Calculated properties

According to DFT-r2SCAN, Ba3In2Ge4 in C2/m has a formation energy of -0.61 eV/atom.
At the DFT-HSE06 level, Ti2SiMoC4 in P3m1 shows a formation energy of -0.02 eV/atom.
According to DFT-PBEsol, NaAgBaMnV2O8 in P3m1 has a formation energy of -2.18 eV/atom.
At the SevenNet-0 (machine-learned potential) level, Ba3In2P4 in C2/c shows a formation energy of -0.85 eV/atom.
At the DFT-PBEsol level, Mo3AgO8 in C2/m shows a formation energy of -1.71 eV/atom.
According to DFT (LDA), SnZn4Se4Te in R3m (remark: doubtful: it includes the strain energy of another functional's geometry) has a formation energy of -0.35 eV/atom.
According to LAK, KBaSb in F-43m has a formation energy of -0.90 eV/atom.
At the DFT-HSE06 level, Mg4Rh8Al3Si in Pm-3m (remark: doubtful: it includes the strain energy of another functional's geometry) shows a formation energy of -1.07 eV/atom.
At the r2SCAN+rVV10 level, PtReS4 in C2/m shows a formation energy of -0.36 eV/atom.
According to MACE-MPA-0 (machine-learned potential), Fe2Au6Li in C2/m has a formation energy of -0.01 eV/atom.
According to MACE-MPA-0+D3(BJ) (machine-learned potential), InGaZnO4 in R3m has a formation energy of -1.85 eV/atom.
At the PET-OMat-S (machine-learned potential) level, TiTaNiAl5 in P2 shows a formation energy of -0.32 eV/atom.
According to r2SCAN-L, NiIn2AlO6 in R3 (remark: doubtful: it includes the strain energy of another functional's geometry) has a formation energy of -1.86 eV/atom.
According to SCAN, GaAlBSb3 in Cm has a formation energy of 0.09 eV/atom.
At the SevenNet-l3i5 (machine-learned potential) level, Sc4Co2NiZn in R-3m shows a formation energy of -0.40 eV/atom.
According to RPA@r2SCAN, LiGeBiS3 in P3m1 has a formation energy of -0.65 eV/atom.
According to MACE-MPA-0 (machine-learned potential), Zn6NAsBi2 in Fm-3m has a formation energy of 0.24 eV/atom.
According to SevenNet-0 (machine-learned potential), KBe4As2P in C2/m has a formation energy of -0.31 eV/atom.
At the AM05 level, TaNbN2 in Imm2 (remark: doubtful: it includes the strain energy of another functional's geometry) shows a formation energy of -1.47 eV/atom.
According to DFT (LDA), SrMnNiAs2 in I-4m2 (remark: doubtful) has a formation energy of -0.66 eV/atom.
According to TPSS, CoPdSi in P4/nmm (remark: doubtful: it includes the strain energy of another functional's geometry) has a formation energy of -0.55 eV/atom.
According to HSE06+D3(BJ), SrAs4O6Br2 in I4/mmm has a formation energy of -1.14 eV/atom.
At the OFR2 level, La3Pd4Ag4 in Immm shows a formation energy of -0.51 eV/atom.
At the BLYP level, LaInSeTe in R3m shows a formation energy of -1.36 eV/atom.
According to MS-B86bl, NbRu in P4/nmm has a formation energy of -0.10 eV/atom.
According to DFT-r2SCAN, SrLi6F8 in R-3 has a formation energy of -3.34 eV/atom.
According to DFT (LDA), Sn5S7 in P-3m1 (remark: doubtful: it includes the strain energy of another functional's geometry) has a formation energy of -0.62 eV/atom.
At the DFT-r2SCAN level, HfAgSiAs in P4/nmm shows a formation energy of -0.47 eV/atom.
At the MS1 level, Mo3Co2Cu3 in P-62m (remark: doubtful: it includes the strain energy of another functional's geometry) shows a formation energy of 0.26 eV/atom.
According to DFT-HSE06, WRu2Ni in P4/mmm has a formation energy of -0.03 eV/atom.
At the LAK level, HfMo3Se2Te6 in P3m1 (remark: doubtful: it includes the strain energy of another functional's geometry) shows a formation energy of -0.42 eV/atom.
At the SevenNet-l3i5 (machine-learned potential) level, Ti4C2TeSe in P-6m2 shows a formation energy of -0.93 eV/atom.